DFT results

According to PBE, Sn2GeSi5 (R3m, #160) has a lattice parameter a of 4.095 Å and a lattice constant c of 40.33 Å.

At the PBE level, Pb3Si5 (R3m, #160) shows a lattice parameter a of 4.285 Å, a lattice constant c of 42.27 Å, a ρ of 5.646 g/cm³, an average nearest-neighbour interatomic distance of 2.512 Å and a shortest interatomic distance of 2.359 Å.

According to PBEsol, Al substituting for Si (site 1 of 4) in SnSi4C5 (P3m1) (1 in 16) has a lattice parameter a of 3.173 Å, a lattice constant c of 13.13 Å, an avg. dopant–NN distance (4 neighbors) of 2.000 Å and a volumetric strain based on volume per atom of 0.458 %.

According to PBE, La3Cs3Si2I4 (Cc, #9) has a lattice parameter a of 10.24 Å, a cell length b of 14.52 Å, a lattice constant c of 15.59 Å and a conventional unit cell angle β of 107.4 degrees.

According to PBE, C substituting for P (C_P) (next to 1 Al and 3 Ga) in Ga4Al2P3As3 (Cm, #8) (1 in every 9 substituted) has a lattice parameter a of 6.777 Å, a cell length b of 11.74 Å, a lattice constant c of 6.510 Å, an avg. dopant–NN distance (4 neighbors) of 2.047 Å and a volumetric strain based on volume per atom of -2.843 %.

According to PBEsol, Sb substituting for Se in trigonal Se (P3221) (under +1.6% of biaxial strain in the (0001) plane, 11.1% Sb) has a lattice parameter a of 4.123 Å, a lattice constant c of 5.065 Å, an avg. dopant–NN distance (2 neighbors) of 2.677 Å and a volumetric strain based on volume per atom of -0.095 %.

At the PBE+D3(BJ) level, AsSb3Se6 (Cm, #8) shows a lattice parameter a of 6.863 Å, a cell length b of 3.959 Å, a lattice constant c of 18.66 Å, a ρ of 6.032 g/cm³, an average nearest-neighbour interatomic distance of 2.784 Å and an average distance d_avg from As to the 6 nearest atoms of 2.749 Å.

According to PBEsol, CdPt2CaSr (Imm2, #44) has a lattice parameter a of 4.469 Å, a cell length b of 5.836 Å, a lattice constant c of 8.836 Å, a ρ of 9.085 g/cm³, an average nearest-neighbour interatomic distance of 2.847 Å and a shortest interatomic distance of 2.665 Å.

At the r2SCAN+D3(BJ) level, TaSnS2Se2 (Pm) shows a lattice parameter a of 5.960 Å, a cell length b of 3.625 Å and a lattice constant c of 6.630 Å.

According to PBE, CdAl2HfO6 (P-3m1) has a lattice parameter a of 3.405 Å, a lattice constant c of 11.45 Å, a ρ of 6.365 g/cm³, an average nearest-neighbour interatomic distance of 1.922 Å and a shortest interatomic distance of 1.712 Å.

At the PBE level, Zn4S3Te (Amm2) shows a lattice parameter a of 3.990 Å, a cell length b of 7.980 Å, a lattice constant c of 11.26 Å, a ρ of 4.496 g/cm³, an average nearest-neighbour interatomic distance of 2.399 Å and an average distance d_avg from Zn to the 4 nearest atoms of 2.445 Å.

According to r2SCAN+D3(BJ), P substituting for Te (P_Te) in MoSeTe (R3m, #160) (1 in every 16 substituted) has a lattice parameter a of 3.418 Å, a lattice constant c of 20.08 Å, an avg. dopant–NN distance (3 neighbors) of 2.411 Å and a volumetric strain based on volume per atom of -1.153 %.

According to PBEsol, Ag3Cu3Sn2 (Pmm2) has a lattice parameter a of 4.476 Å, a cell length b of 5.794 Å and a lattice constant c of 4.978 Å.

At the PBE level, SnCoRu2 (Fm-3m, #225) shows a lattice parameter a of 6.195 Å, a ρ of 10.61 g/cm³, an average nearest-neighbour interatomic distance of 2.682 Å and a shortest interatomic distance of 2.682 Å.

According to PBE+D3(BJ), Zr2S3Se (P3m1, #156) has a lattice parameter a of 3.662 Å and a lattice constant c of 11.60 Å.

According to PBE, In substituting for Si (In_Si) (site 1 of 2) in NbHfSi2O8 (I-4m2, #119) (1 in every 6 substituted) has a lattice parameter a of 6.618 Å, a lattice constant c of 6.170 Å, an avg. dopant–NN distance (4 neighbors) of 1.964 Å and a volumetric strain based on volume per atom of 3.268 %.

At the PBEsol level, a thin (001)-oriented layer of TiSi2 (~11 Å thick) shows a lattice parameter a of 4.764 Å, a cell length b of 8.179 Å, an average nearest-neighbour interatomic distance of 2.515 Å and an out-of-plane distance between the outermost atoms of 8.529 Å.

At the PBE level, P substituting for Ge (site 7 of 11) in Ge11Si (P1) (1 in 22) shows a lattice parameter a of 4.080 Å, a cell length b of 7.032 Å, a lattice constant c of 10.68 Å, an avg. dopant–NN distance (4 neighbors) of 2.464 Å and a volumetric strain based on volume per atom of 0.203 %.

According to PBEsol, a freestanding sheet of ZrTeSe has a lattice parameter a of 3.803 Å, an average nearest-neighbour interatomic distance of 2.742 Å, an out-of-plane distance between the outermost atoms of 3.728 Å, an average distance d_avg from Te to the 3 nearest atoms of 2.881 Å and an average distance d_avg from Se to the 3 nearest atoms of 2.676 Å.

According to PBE, Ce substituting for La in pyrochlore La2Ti2O7 (Fd-3m) (1 in 8) has a lattice parameter a of 10.47 Å, an avg. dopant–NN distance (2 neighbors) of 2.217 Å and a volumetric strain based on volume per atom of -0.343 %.

According to PBE, TiCuGe (Cmcm, #63) has a lattice parameter a of 3.772 Å, a cell length b of 9.161 Å, a lattice constant c of 5.148 Å, a ρ of 6.871 g/cm³, an average nearest-neighbour interatomic distance of 2.520 Å and a shortest interatomic distance of 2.488 Å.

At the PBEsol level, I substituting for Te (I_Te) in Zn3SeTe2 (I-4m2, #119) (1 in every 10 substituted) shows a lattice parameter a of 4.217 Å, a lattice constant c of 17.84 Å, an avg. dopant–NN distance (4 neighbors) of 2.814 Å and a volumetric strain based on volume per atom of 1.742 %.

At the r2SCAN level, Hg substituting for Na (Hg_Na) in nitratine (NaNO3) (1 in every 8 substituted) shows a lattice parameter a of 5.114 Å, a lattice constant c of 16.55 Å, an avg. dopant–NN distance (6 neighbors) of 2.590 Å and a volumetric strain based on volume per atom of 3.814 %.

At the PBEsol level, Zn4HfSiO8 (I-4) shows a lattice parameter a of 7.154 Å and a lattice constant c of 6.784 Å.